orthorhombic TiOI in Pmmn | r2SCAN+U+rVV10 | mean net atomic charge of Ti from Bader analysis 1.91 e | mean net atomic charge of O from Bader analysis -1.36 e | mean net atomic charge of I from Bader analysis -0.55 e
orthorhombic Cu$_2$Rb$_2$Cl$_5$ in Ima2 | r2SCAN+U+rVV10 | mean net atomic charge of Rb from Bader analysis 0.86 e | mean net atomic charge of Cu from Bader analysis 0.82 e | mean net atomic charge of Cl from Bader analysis -0.67 e